DFT results

scalar-relativistic r2SCAN run on neutral Br atom interacting with a neutral Nb atom in vacuum, minimum-energy electronic state among those found finished: highest occupied molecular orbital energy at a separation of 2.2 Å = -4.01 eV